Calculated properties

Q: What does RPBE-D3//r2SCAN+rVV10 give for ZnEt2 adsorbed on fluorinated β-Ga2O3(010), with 2.9 terminal F and 8.7 bridging F per nm² (coverage 0.73 per nm², intact) (remark: not checked against measurements; the surface is metastable, as it has a lower form; at best metastable, as a reacted form is lower in r2SCAN+rVV10; a bond of the surface opens)?
A: The adsorption energy (negative if bound) is -0.79 eV.

Task: estimate the rev-vdW-DF2 result for ring opening of adsorbed cyclo[C(CH₂CH₃)(O)CCCCH] to CH₃CH₂C(C)(O)CHCC* on Ru(10-15) (remark: not checked against measurements).
Answer: reaction energy (each species adsorbed separately) -1.02 eV

Task: estimate the r2SCAN meta-GGA result for a suspended (001)-oriented film, 0.64 nm in thickness, of titanium disilicide in Fddd (axes a, b, c in increasing length, film of 3 atomic layers with an ordered Cl adsorbate layer of 5.1 atoms per nm² on top, conduction along [1-10] at 300 K) (remark: not checked against measurements).
Answer: ballistic conductance per width 4.99 G₀/nm, ballistic conductance per cross-sectional area 0.605 ×10¹⁵ S/m², ratio to the bulk's ballistic conductance per area 0.973, ratio to the bulk's conductivity (at the same constant relaxation time) 0.456 and ratio to the clean film's ballistic conductance (along the same crystal direction) 1.22

Q: What does r2SCAN+rVV10 give for the reaction O-Zr(C5H5)(NMe2)2* + H2O → O-Zr(C5H5)(NMe2)(OH)* + HNMe2 (co-reactant's ligand exchange; following O-H* + ZrCp(NMe2)3 → O-Zr(C5H5)(NMe2)2* + HNMe2; the grafted Zr is bonded to two O of the surface) on hydroxylated monoclinic ZrO₂(-111) surface with a bridging OH density of 4.5 nm⁻² (surface supercell of 1.33 nm²)?
A: The length of the new Zr-O bond in the product is 2.13 Å.

Q: What does PBE0-D3(BJ)/SMD//B3LYP-D4 with no outer waters and a literature proton hydration energy give for the acid dissociation C₄H₈NO₄⁺ ⇌ C₄H₇NO₄ + H⁺ in water (ligand, in any protonation state: L-aspartate) (remark: the same calculation in ωB97M-V/SMD missed its lab check; the method's mean absolute error on like measurements is 3.8 log units)?
A: The pKa at 25 °C is 0.3.

Task: estimate the DFT (PBEsol) result for Si-site C at the coincidence heterointerface of CoSi₂(111) (Si termination) with Si₃N₄(0001) (β phase) (area per solute 0.49 nm², supercell with 4:1 surface cells, rotation angle 0°, in-plane strains in Si₃N₄ of -1.2% and -1.2%) (remark: not checked against measurements; an idealized interface, with no sites tried inside the Si3N4).
Answer: segregation energy from a substitutional site in bulk CoSi2 (negative if bound) (most stable site) -0.81 eV

Q: What does DFT (PBEsol) give for rutile TiO₂ with 1 Ti replaced by Pb and 2 interstitial hydrogen in a supercell of 8 formula units (lowest in energy of the arrangements tried, relaxed to σ_ij = 0, Cm space group, indexed on the ideal rutile cell with a ≤ b) (remark: the same calculation in PBEsol on the r2SCAN+rVV10 structure missed its lab check)?
A: The optical permittivity along a is 5.84, the optical permittivity along b is 6.13 and the optical permittivity along c is 6.75.

Task: estimate the PBEsol + non-self-consistent spin-orbit coupling on rescaled r2SCAN geometries result for a free-standing 0.94 nm diameter [111] nanowire of W in Im-3m (12 atoms per repeat).
Answer: density of states at the Fermi level 1.06 states/(eV atom)

Q: What does r2SCAN with HSE06 band edges give for the P(Al) defect in YAl₃N₄ in Cm (ordered-alloy cell, site 2a, N coordination number 4, mean interatomic distance to these N atoms 1.96 Å) (remark: a charge may not be stable; such peaks were too low in GaN)?
A: The emission peak if radiative (hole capture at charge -3) is 2.16 eV.

Task: estimate the PBEsol+SOC + Landauer transport result for the bcc W(110) / Mo-terminated A15 Mo3Al(001) junction (bottom-up layer order, 14:4 surface-cell ratio, up to 2.6% applied strain, close-packed rows parallel) (remark: the same calculation in r2SCAN missed its lab check on sharp joins of pure metals; an idealized interface; may not be converged).
Answer: specific resistance 2.47 fΩ m², mean electron reflection probability (incident from the lower W) 67.4 %, mean electron reflection probability (incident from the upper Mo3Al) 55.9 % and Landauer conductance per area 0.2501 ×10¹⁵ S/m²

Task: estimate the r2SCAN meta-GGA result for dissolved Ag in TaN in P-6m2 (rich limits set by the pure elements or spontaneous vacancies, ignoring other compounds) (remark: this method missed its lab check; may not be converged with the cell's size; this route is in doubt).
Answer: equilibrium activation energy of diffusion by N vacancies, from its most stable site (Ta-rich) 10.23 eV and equilibrium activation energy of diffusion by N vacancies, from its most stable site (N-rich) 18.19 eV

Task: estimate the RPBE on rescaled r2SCAN geometries result for P bound to the Ti vacancy in titanium aluminide in P4/mmm (remark: not checked against measurements; run without spin, though r2SCAN would give the crystal moments).
Answer: log10 of the vacancies per host atom needed to trap half of the P (100 °C) -42.2, log10 of the vacancies per host atom needed to trap half of the P (400 °C) -24.4 and log10 of the vacancies per host atom needed to trap half of the P (800 °C) -16.1

Q: What does ωB97M-V/SMD//B3LYP-D4 give for the first transition state in the aqueous cleavage of the Si-F bond of Si(OH)3-F by acid hydrolysis with H3O⁺ (3 further explicit waters, etchant at 1 mol/L, associative path; at this point: Si-O forms)?
A: The Si-F Wiberg bond order (bond to the leaving group) is 0.58, the intrinsic atomic orbital charge on the central Si is 1.97 e, the intrinsic atomic orbital charge on the leaving F is -0.61 e and the Si-O Wiberg bond order (forming bond) is 0.21.

Task: estimate the r2SCAN meta-GGA result for the 8 O atoms (those within 4 Å of the defect) at an O vacancy holding one H (charge -1; as H on metal; the missing O was bonded to 2 In and 1 Ga; nearest metals Ga at 1.6 Å, In at 2.3 Å, Ga at 3.3 Å, In at 3.6 Å and In at 3.7 Å) in amorphous InGaZnO4 of low density (4.75 g/cm³) (remark: not checked against measurements; a learned potential made the glass; metals trap two of the electrons, and in HSE06 such forms are almost never as stable as charge +1; without the cell's charged background, about 0.2 eV higher per unit of positive charge).
Answer: mean initial-state O 1s binding-energy shift (relative to the same atoms without the defect) -0.23 eV

Task: estimate the PBEsol on r2SCAN+rVV10 geometries result for Nd-doped anatase TiO₂ with 1 Nd on the Ti sublattice and 1 H at interstitial sites per 8 f.u. (most favorable arrangement found, P1 symmetry, no external stress, a ≤ b in the ideal anatase frame) (remark: not checked against measurements).
Answer: mean Born effective charge of O along a -3.03 e, mean Born effective charge of O along b -2.80 e, mean Born effective charge of O along c -2.66 e, mean Born effective charge of H along a 0.95 e, mean Born effective charge of H along b 0.30 e and mean Born effective charge of H along c 0.37 e

Q: What does RPBE + transition-state theory with a kT/h prefactor give for a Si dangling bond with three Si back-bonds in the near-interface region of Si(001) covered by HfSiO₄ (0.6 Å into the Si from interface 1, the upper (001) face of Si against HfSiO4, total charge 0, reaction: Si• + HF → Si-F + H) (remark: one path at one site in one model; the released atom ends up bonded, not free; more than one step, with one saddle converged; not checked against measurements)?
A: The log10 of the zero-point-corrected forward rate per second (at 125 °C) is -0.2, the log10 of the zero-point-corrected forward rate per second (at 400 °C) is 5.4, the log10 of the zero-point-corrected reverse rate per second (at 125 °C) is 8.1 and the log10 of the zero-point-corrected reverse rate per second (at 400 °C) is 10.3.

Task: estimate the PBEsol ΔSCF on r2SCAN+rVV10 geometries result for a surface Si atom (bonded to 3 O, and to F of the adsorbate; 1.2 Å below the adsorbate-free surface's top heavy atom) beside reacted BF3 (split into BF2 (on O) and F (on Si)) on amorphous SiO₂ bearing 4.1 OH groups per square nanometer (areal coverage of 0.69 per square nanometer) (remark: its lab check passed, but had no case like this; one small patch, and a learned potential made the glass; the surface is metastable, as it has a lower form; other products may be lower).
Answer: core-level Si 2p3/2 binding energy (from the vacuum level of the adsorbate-free surface, calibrated to one measured line) 109.37 eV and core-level Si 2p3/2 binding-energy shift (relative to the substrate's own line) 0.78 eV

Task: estimate the rev-vdW-DF2 result for AlH(CH₃)Cl* → Al(CH₃)Cl* + H* on Al/Rh-terminated RhAl(110).
Answer: Al-H distance in the transition state (breaking bond) 2.67 Å, magnitude of the transition state's imaginary frequency (rigid slab) 269 cm-1, net Bader charge on the adsorbate in the transition state 0.20 e and zero-point correction to the forward barrier -0.04 eV

Task: estimate the HISS result for a vacancy of Ga in zinc-blende GaAs in F-43m (net spin 1 μB at charge -2 and 0 μB at charge -3) (remark: this method missed its lab check).
Answer: transition level above valence band (-2/-3) 0.93 eV and transition level below conduction band (-2/-3) 0.78 eV

Q: What does r2SCAN meta-GGA give for a free-standing [100] nanowire (d = 0.46 nm) of tantalum in Im-3m (3 atoms in one repeat length) (remark: magnetic here, unlike the bulk, perhaps spuriously; functionals differ widely on its moments; another spin state competes)?
A: The density of states at the Fermi level is 0.865 states/(eV atom).

Q: What does r2SCAN-D4//ωB97X-D3(BJ) give for gaseous SnH2(PH3) (name: dihydrido(phosphine)tin) (remark: not checked against measurements)?
A: The vertical ionization energy is 7.93 eV, the adiabatic ionization energy is 7.43 eV, the adiabatic electron affinity (the anion is in loosely held pieces) is 0.73 eV and the anion vertical detachment energy (the anion is in loosely held pieces) is 1.48 eV.

Task: estimate the rev-vdW-DF2 on r2SCAN+rVV10 geometries result for an isolated W atom on suspended defect-free single-layer 2H-MoS₂, strained 4% biaxially in tension (remark: not checked against measurements).
Answer: barrier to pass through the sheet from where it lands 1.70 eV

Q: What does PBE0-D3(BJ)//ωB97X-D3(BJ) give for the gas-phase dissociative ionization e⁻ + SiCl2(NHtBu) → SiCl2⁺ + NHtBu + 2 e⁻ (remark: not checked against measurements)?
A: The thermochemical threshold energy at 0 K is 12.09 eV.

Q: What does rev-vdW-DF2 give for the reaction Co(tmeda)Cl* → Co(tmeda)* + Cl* on Si-terminated CoSi2(111) (tmeda: tetramethylethylenediamine) (remark: this method missed its lab check; no saddle was found on the path)?
A: The energy of the proposed path's top above the adsorbed reactant is 0.10 eV.

Q: What does PBEsol Born charges give for the cell's unreacted Si-H bonds (14, held in place) around the step Cl* + H* → HCl(g) (with one atom from each of two neighbouring top atoms that aren't dimerised (SiH-Cl and SiH-H); each site atom also has an outer H) on Si(001)-2×1 with all other surface sites capped by H (simulation cell of 2.4 nm²) (remark: not checked against measurements; rough, from few k-points)?
A: The summed infrared intensity of their stretches (before the step, field normal to the surface) is 169 km/mol.

Task: estimate the r2SCAN meta-GGA result for Ga interstitial in a-SiO₂ (in charge state +1, E_F = (E_VBM + E_CBM)/2, averaged over the most favourable site per cell) (remark: not checked against measurements; a learned potential made the glass).
Answer: solution energy (against bulk Ga) 1.03 eV and solution energy (against a free Ga atom) -1.81 eV

Q: What does detailed balance with unit sticking on r2SCAN+rVV10//rev-vdW-DF2 give for AlH(CH3)2 adsorbed on Al/Sc-terminated Al3Sc(111) (remark: the same calculation in rev-vdW-DF2 missed its lab check on binding energies; some starts fell apart, so it may be short-lived)?
A: The log10 of the desorption rate constant in s⁻¹ (200 °C) is -1.2, the log10 of the desorption rate constant in s⁻¹ (300 °C) is 2.0 and the log10 of the desorption rate constant in s⁻¹ (400 °C) is 4.2.

Q: What does r2SCAN+rVV10//rev-vdW-DF2 give for AlH2 adsorbed on Al/Co-terminated CoAl(110) (remark: the same calculation in rev-vdW-DF2 missed its lab check; the slab's lower magnetic state isn't used)?
A: The formation energy (against Al(s) and H2(g)) is -1.91 eV.

Task: estimate the DD-PBE0 result for a substitutional nitrogen impurity (N_O) in an amorphous oxide of Ga and Zn in the atomic ratio 5:1 (O site originally coordinated by three Ga at 1.86, 1.89 and 1.98 Å, Fermi level at the CBM, relative to ½N₂ and ½O₂) (remark: a learned potential made the glass; not checked against measurements, and a related check on crystals missed; a single hole may be bound too weakly; one site in one model; may include the glass's own relaxation).
Answer: formation energy (charge 0) 4.44 eV

Q: What does r2SCAN+rVV10 give for an unsupported (0001) nanosheet of 3 cation layers taken from the wurtzite polymorph of ZnO (P6_3mc) (bare, faces named by its polarization as cut) (remark: not checked against measurements; the film left that phase as it relaxed, and what it became depends on the search)?
A: The mean bond length in cation layer 1 (counted from the polarization's positive face) is 1.873 Å, the mean bond length in cation layer 2 (counted from the polarization's positive face) is 1.874 Å and the mean bond length in cation layer 3 (counted from the polarization's positive face) is 1.872 Å.

Q: What does DD-RSH-CAM give for the La(Mo) defect in molybdenite (molybdenum disulfide) in P6₃/mmc?
A: The distance from the La atom to its nearest neighbour, S (charge -3) is 2.68 Å and the displacement of the La atom from the lattice site (charge -3) is 0.03 Å.

Q: What does scalar-relativistic ωB97M-V give for an isolated pair of neutral Te and W atoms (lowest electronic state found, spin-unrestricted) (remark: unlike r2SCAN's)?
A: The net number of unpaired spins (0.45 Å apart) is 2, the net number of unpaired spins (1.6 Å apart) is 2, the net number of unpaired spins (1.8 Å apart) is 2, the net number of unpaired spins (2 Å apart) is 2 and the net number of unpaired spins (2.2 Å apart) is 2.